Compound & Space group & Method & Result \\
\hline
hexagonal AuCaSb & P63/mmc & DFT-HSE06 & calculated energy band gap 0.00 eV \\
LaCoGe3 & I4mm & DFT-r2SCAN & real part of the dielectric function at 633 nm 3.1; imaginary part of the dielectric constant at a wavelength of 633 nm 29 \\
Cd3MnSe4 & P-43m & r2SCAN+rVV10 & formation energy per atom -0.77 eV per atom \\
hexagonal Ga4Sc3Ge2 & P-62m & DFT-r2SCAN & plasma energy ħω_p 2.83 eV; root mean square (RMS) electron velocity on the Fermi surface 3.71 ×10⁵ m/s; product of electrical resistivity ρ and carrier mean free path λ 23.5 ×10⁻¹⁶ Ω m²; plasma frequency along the direction where it is lowest 2.31 eV; largest intraband plasma frequency 3.05 eV; resistivity × MFP along the best axis 20.4 ×10⁻¹⁶ Ω m² \\